Task: estimate the DFT (PBEsol) result for the trigonal As2In3P(10-10) surface (space group P-3m1) (10.2 Å film) (remark: doubtful).
Answer: DOS within ~0.2 eV of EF 0.505 states/eV per atom

Q: What does WC give for orthorhombic N2OTaY (space group Pmc2_1) (remark: doubtful)?
A: The electron band mass is 1.05 m0.

Q: What does PET-OMAD-S (machine-learned potential) give for rhombohedral HfN8Ti4Zr3 (space group R3m)?
A: The compression modulus is 249 GPa.

Task: estimate the r2SCAN+rVV10 result for the rhombohedral CoPd2Sc4Zn(10-10) surface (space group R-3m) (6.6 Å film).
Answer: work function Φ 3.45 eV

Q: What does DFT (r2SCAN) give for the orthorhombic FeZn2(110) surface (space group Cmcm) (10.2 Å film)?
A: The work function Φ is 4.44 eV.

Task: estimate the DFT (PBEsol) result for the monoclinic Ni8PtV2(001) surface (space group C2/m) (10.8 Å film).
Answer: calculated band gap 0.00 eV

Q: What does DFT (PBEsol) give for Pb substituting for Cr in Cr3Ge (space group Pm-3n) (1 in 24)?
A: The length of lattice vector a is 4.588 Å, the mean dopant-site bond length (CN = 14) is 2.759 Å and the ΔV_atom/V_atom is 3.962 %.

Task: estimate the PBEsol+SOC result for a (010) film of Ir2Pt (about 12 Å thick, with Co for the outermost Ir).
Answer: work function Φ 5.19 eV

Task: estimate the MS-PBEl result for the cubic CaSiSr(110) surface (space group F-43m) (7.8 Å film) (remark: doubtful: it includes the strain energy of another functional's geometry).
Answer: surface energy per unit area 0.65 J m⁻²

Q: What does DFT (PBEsol) give for orthorhombic AgCrSe3Sn (space group Cmcm)?
A: The frequency of the lowest Γ-point optical mode (negative values denote imaginary frequencies) is 35.06 1/cm.

Q: What does DFT (r2SCAN) give for a neutral vacant Mg site in orthorhombic MgO2Zn (space group Pmc2_1) (32-atom cell, from the pure elements)?
A: The energy of formation is 8.98 eV.

Q: What does PET-OMat-S (machine-learned potential) give for rhombohedral NbSe8Zr3 (space group R-3m) (remark: doubtful: it includes the strain energy of another functional's geometry)?
A: The E_f is -1.19 eV per atom.

Q: What does HSEsol give for 4H-GeC (space group P63mc)?
A: The calculated band gap is 2.90 eV.

Q: What does DFT-LDA give for a Hf-for-W substitution in tetragonal Cr2VW (space group P4/mmm) (1 in 8) (remark: doubtful: the average over energy may be far from the value at the Fermi level itself, and can even change the other way)?
A: The DOS within ~0.4 eV of EF is 0.716 states/eV per atom.

Q: What does r2SCAN+rVV10 give for the orthorhombic Al3Cu2Hf2NiSc(010) surface (space group Amm2) (5.6 Å film) (remark: doubtful: it includes the strain energy of another functional's geometry)?
A: The surface energy per unit area is 2.50 J m⁻².

Q: What does DFT-LDA give for Br substituting for C in 3C-SiC (space group F-43m) (12.5% Br)?
A: The calculated widest band gap in the vicinity of the Fermi level is 1.092 eV and the calculated energy of the lowest unoccupied state relative to the highest occupied state is 0.000 eV.
In experiments on undoped SiC (β, sphalerite, F-43m), the band gap is 2.3 eV (298 K).

Q: What does rev-vdW-DF2 give for the hexagonal AgBa2LiP2(11-20) surface (space group P-6m2) (8.9 Å film)?
A: The EA is 2.70 eV.

Task: estimate the rVV10 result for a neutral vacant W site in triclinic MoTe8TiW2 (space group P1) (24-atom cell, from the pure elements).
Answer: energy of formation 1.89 eV

Task: estimate the DFT (r2SCAN) result for the (001) surface of KAuCl4 (space group P21/c) (6.0 Å film).
Answer: surface energy per unit area 0.11 J m⁻²

Q: What does DFT (r2SCAN) give for a neutral vacant Cu site (9-fold site) in monoclinic Cu3MgSr3 (space group P2_1/m) (28-atom cell)?
A: The maximum host-atom displacement is 0.732 Å.

Q: What does DFT (PBEsol) give for rhombohedral BiLuO2 (space group R-3m)?
A: The average volume per atom is 17.3 Å^3/atom.

Q: What does DFT (r2SCAN) give for hexagonal CoCuIn2 (space group P6/mmm)?
A: The length of lattice vector a is 5.248 Å and the unit-cell edge length c is 9.027 Å.

Task: estimate the DFT (r2SCAN) result for a Si-for-Rh substitution in CsCl-type InRh (1 in 16).
Answer: length of lattice vector a 3.216 Å, mean dopant-site bond length (CN = 8) 2.827 Å and ΔV_atom/V_atom 1.077 %

Task: estimate the HISS result for the monoclinic Al2FeLiO6(010) surface (space group C2/m) (12.6 Å film) (remark: not the ground state).
Answer: net magnetic moment μ 0.30 μB per atom